First-principles data

Calculations on the reaction of adsorbed H$_{2}$O with adsorbed Cl to form adsorbed HCl and adsorbed OH on the Si-terminated (112) surface of WSi$_{2}$ in the tetragonal structure with harmonic transition-state theory on RPBE//rev-vdW-DF2 yield a log10(k$_{rev}$/s⁻¹) at 300 °C, per site at unit coverages of 10.6.
Calculations on the gas-phase ligand exchange Ru(CH3)Cp(CO)2 + BH3 → RuHCp(CO)2 + BH2CH3 with r2SCAN-D4//ωB97X-D3(BJ) (remark: not checked against measurements) yield an enthalpy of activation at 298 K (singlet pathway, from separated reactants) of 73.5 kJ/mol.
With r2SCAN, we obtain for a vacancy of Ga in β-Ga2O3 in C2/m (on the Ga site with 4 O neighbours at a mean 1.84 Å, net spin 2 μB at charge -1 and 1 μB at charge -2, in a metastable form at charge -1) (remark: one charge is never the lowest (negative U); this method missed its lab check) a (−1/−2) double acceptor level above the valence band of 0.79 eV and a (−1/−2) double acceptor level below the conduction band of 2.23 eV.
With LDA on r2SCAN+rVV10 geometries, we obtain for a freestanding (101)-oriented rutile TiO$_{2}$ (P42/mnm) film 5 cation layers thick (bare) (remark: not checked against measurements; these methods wrongly put other TiO2 phases below rutile) a relative energy E$_{rel}$ (bulk P42/mnm rutile = 0) of 438.9 meV per cation.
With r2SCAN, we obtain for the 12 O atoms (those within 4 Å of the defect) at an O vacancy (charge +2; the missing O was bonded to 4 Zn; nearest metals Zn at 2.1 Å, Zn at 2.4 Å, Zn at 2.5 Å, Zn at 2.9 Å and Ga at 3.0 Å) in amorphous Ga-Zn oxide (Ga:Zn = 1:2) (remark: not checked against measurements; a learned potential made the glass; includes a lasting rearrangement of the glass; without the cell's charged background, about 0.2 eV higher per unit of positive charge) a mean initial-state ΔE$_{B}$(O 1s) relative to the same atoms with no defect of 0.21 eV.
With harmonic transition-state theory on rev-vdW-DF2, we obtain for the CH$_{3}$O* → HCHO* + H* step on the Al-terminated γ-TiAl(110) slab (remark: this method missed its lab check on barriers) a log10 of the rate constant of the forward reaction in s⁻¹ at 200 °C of -1.5, a log10 of the rate constant of the forward reaction in s⁻¹ at 300 °C of 0.8, a log10 of the rate constant of the forward reaction in s⁻¹ at 400 °C of 2.5 and a log10(k$_{rev}$/s⁻¹) at 300 °C, per site at unit coverages of -0.3.
With r2SCAN+rVV10, we obtain for the reaction N-H* + Ru(C6H6)(chd) → N-Ru(C6H6)(chd·H)* (Ru(C6H6)(chd) = (benzene)(1,3-cyclohexadiene)ruthenium) at a full inhibitor layer of acetic acid (bound by AcOH + NH2* → C2H3O2* + NH3; 4.3 per nm²) on non-crystalline Si$_{3}$N$_{4}$ with 4.3 surface NH$_{2}$ and 4.3 surface NH per square nanometer (1.16 nm² cell) (remark: not checked against measurements; a spectator ligand has slipped on or left its metal; its edge-sharing tetrahedra may be unusually reactive; one patch of a glass that a learned potential made; the slab has a lower form) a TS energy relative to separated reactants of 1.29 eV, a reaction barrier from the adsorbed state of 2.09 eV, an E$_{TS}$(inhibited) − E$_{TS}$(uninhibited), each at its best site of 0.36 eV and a reaction energy before product desorption, relative to the separated reactants of 0.87 eV.
With ωB97M-V//ωB97X-D3(BJ), we obtain for the gas-phase DI process e⁻ + IrCl3(NH2) → 2e⁻ + IrCl3⁺ + NH2 (remark: not checked against measurements; a ground state's spin is unsure) an E$_{th}$ (thermochemical, 0 K) of 12.12 eV.
Calculations on a Br atom (bonded to 2 Ru of the surface) of reacted SiBr4 (split into BrSi (on Ru), 2 × Br (on Al and Ru) and Br (on Ru)) on bare RuAl(110) (coverage 1.00 per nm²) with PBEsol ΔSCF on r2SCAN+rVV10 geometries (remark: not checked against measurements; other products may be lower) yield a Br 3d5/2 BE shift (after adding the work function of the surface without adsorbates, reference: Br attached to Si in SiBr$_{4}$ vapor) of -2.69 eV.
Calculations on the reaction C2H5* → C2H5(g) (desorption of a radical) at a surface N adatom on GaN(0001)-2x2 (N adatoms, otherwise H-covered) (a neighbouring Ga bears H, 1.05 nm² cell) with HSE06-D3(BJ)//r2SCAN+rVV10 (remark: not checked against measurements) yield an energy of desorption of 4.06 eV.
With r2SCAN, we obtain for an O atom (bonded to 1 In and 3 Zn; 3.30 Å from the defect) at an O vacancy (charge +2; the missing O was bonded to 1 In, 1 Ga and 2 Zn; nearest metals Zn at 2.0 Å, Ga at 2.1 Å, In at 2.3 Å, Zn at 2.8 Å and Zn at 3.0 Å) in amorphous In-Ga-Zn-O (In:Ga:Zn = 5:1:6) (remark: such values missed their lab check; a learned potential made the glass) a ¹⁷O quadrupole coupling C_Q (eQV_zz/h) of 4.31 MHz and an asymmetry parameter η of the electric field gradient tensor of 0.63.
Calculations on the band of the O-H stretch of OH bonded to two Hf (one mode per cell) at the reacting site after the step O-H* + HfBr4 → O-HfBr3* + HBr on hydroxylated m-HfO$_{2}$($\bar{1}$11) surface (OH coverage: 2.3 nm⁻² terminal, 2.3 nm⁻² bridging) (1.3 nm² cell) with rev-vdW-DF2 (remark: such values missed their lab check in r2SCAN+rVV10; the product may have lower forms) yield a vibrational frequency in the harmonic approximation of 3650 cm-1.
Calculations on mercury replacing silicon in low quartz (silica) (net spin 1 μB at charge -1 and 0 μB at charge -2, in a metastable form at charge -1) with r2SCAN (remark: such values missed their lab check) yield a FWHM at 0 K of the luminescence from electron capture by a centre of charge -1 of 0.53 eV and a 0 K emission peak width (FWHM) for capture of a VBM hole by the -2 charge state of 0.52 eV.
With r2SCAN on HSE06 geometries, we obtain for an indium monovacancy in c-indium(III) oxide (charge -2, spin 1/2, on the In site with 6 O at a mean 2.19 Å, about C1 symmetry, nucleus: O with 4 In at 2.17 to 2.26 Å, 2.73 Å from the atom with the most spin) (remark: this charge is never the stable one) a ¹⁷O quadrupole coupling constant of 1.87 MHz and a Voronoi atomic spin population ρ of 0.054 electrons.
With ωB97M-V//ωB97X-D3(BJ), we obtain for gaseous Cu(OtBu) (name: (tert-butoxo)copper) an E(cation//cation) − E(cation//neutral) of -0.17 eV and an anion energy change on optimisation from the neutral molecule's geometry of -0.06 eV.
Calculations on the dipolar dissociation (DD) channel e⁻ + CF$_{2}$ICF$_{2}$I → F⁻ + [CF$_{2}$ICFI]⁺ + e⁻ (gas phase) (parent molecule: tetrafluoro-1,2-diiodoethane) with PBE0-D3(BJ)//ωB97X-D3(BJ) (remark: not checked against measurements) yield an E$_{th}$ (thermochemical, 0 K) of 9.49 eV.
With PBE0-D3(BJ)//ωB97X-D3(BJ), we obtain for gaseous Hf(vinyl)4 (name: tetravinylhafnium) (remark: not checked against measurements) a vertical ionization potential of 8.93 eV, an IP_ad (cation rearranges during geometry optimization) of 5.32 eV, an adiabatic EA of 0.55 eV and an anion vertical detachment energy of 0.79 eV.
Calculations on the etch step *Al + *OH + HBr(g) → *Al-Br + H2O(g) (HBr turning OH into H2O) on slab of AlN(10$\bar{1}$0) with one OH adsorbed at each top-layer Al site and one H at each top-layer N site (0.93 nm² cell) with transition-state theory on r2SCAN+rVV10 (remark: not checked against measurements; a barrierless path may exist; a higher saddle may lie on the way; the saddle covers only a later part of the step; the surface is metastable, as it has a lower form) yield a base-10 logarithm of the reaction rate in s⁻¹ per unoccupied site, starting from the gaseous reactant at 1 Torr and 25 °C of 0.9, a base-10 logarithm of the reaction rate in s⁻¹ per unoccupied site, starting from the gaseous reactant at 1 Torr and 250 °C of 1.3, a base-10 logarithm of the reaction rate in s⁻¹ per unoccupied site, starting from the gaseous reactant at 1 Torr and 600 °C of 1.5, a common logarithm of the barrier-crossing rate coefficient in s⁻¹ from the beginning of the reaction path at 25 °C of -1.8, a common logarithm of the barrier-crossing rate coefficient in s⁻¹ from the beginning of the reaction path at 250 °C of 4.5 and a common logarithm of the barrier-crossing rate coefficient in s⁻¹ from the beginning of the reaction path at 600 °C of 7.8.
With RPBE + harmonic transition-state theory on rescaled r2SCAN geometries and vibrations, we obtain for an additional F atom in a-Ta$_{2}$N (mean over cells, no tunneling) (remark: not checked against measurements; a cell of the glass isn't fully settled; a most stable site has a host atom moved to another place, and a lower one may have been missed; for H in metallic glasses such barriers are mostly above the measured ones; a learned potential made the glass; may be off by several orders of magnitude) a lg(D/(m²·s⁻¹)) at 25 °C of -52.7, a lg(D/(m²·s⁻¹)) at 100 °C of -43.5 and a lg(D/(m²·s⁻¹)) at 400 °C of -27.1.
Calculations on a Zn atom (bonded to 4 O at 1.98 to 2.12 Å) in amorphous In-Ga-Zn oxide (In:Ga:Zn = 1:3:2) (defect-free, quenched sample 2) with r2SCAN with semicore states (remark: such values missed their lab check; a learned potential made the glass) yield a ⁶⁷Zn quadrupole coupling constant (C_Q) of -21.7 MHz.
Calculations on a C atom (in C5H3F6O2; bonded to 3 F and C; one of 2 alike) of reacted hexafluoroacetylacetone (enol) (turned into C5H3F6O2 (with H from the slab, on Si)) on H-terminated Si(100)-(2×1) (one H per dimer atom) (coverage 0.85 per nm²) with r2SCAN on r2SCAN+rVV10 geometries (remark: other products may be lower) yield a ground-state q$_{Bader}$(C) of 1.86 e, a Bader charge on C in the core-hole state, including the charge of the hole of 0.84 e, a screening electrons gained by the adsorbate with the core hole (Bader count, which overstates charge transfer) of 0.08 and a spread of the C 1s initial-state shifts across like atoms (highest minus lowest) of 0.20 eV.
With PBEsol (partly with r2SCAN force constants) + T-matrix and Boltzmann transport, we obtain for vanadium replacing silicon in 3C-silicon carbide (charge +1, no free-carrier scattering, 1e20 defects/cm³) (remark: the same calculation in r2SCAN missed its lab check on dopants that give free carriers; the defect's scattering is probably a little low; from a small supercell, whose images affect the defect strongly) an average inverse phonon lifetime due to defects at 2 THz of 0.20 ns⁻¹, an average inverse phonon lifetime due to defects at 3 THz of 1.1 ns⁻¹, an average inverse phonon lifetime due to defects at 4 THz of 4.2 ns⁻¹, an average inverse phonon lifetime due to defects at 6 THz of 55 ns⁻¹, an average inverse phonon lifetime due to defects at 8 THz of 120 ns⁻¹ and an average inverse phonon lifetime due to defects at 12 THz of 65 ns⁻¹.
With RPBE on rescaled r2SCAN geometries, we obtain for a freestanding 0.62 nm thick membrane with (100) surface orientation, made of silver in Fm$\bar{3}$m (3 atomic layers) (remark: this method missed its lab check on elements' work functions) a work function Φ of 4.06 eV.
Calculations on Ta(N(CH3)2)N adsorbed on N-terminated ε-TaN(10-11) with rev-vdW-DF2 yield a net atoms-in-molecules (AIM) charge of the adsorbate of 0.20 e, an adsorption-induced work function shift Δφ for a surface area of 1.12 nm² per adsorbate of -0.62 eV and an ω$_{max}$ of the adsorbate (harmonic) of 3006 cm-1.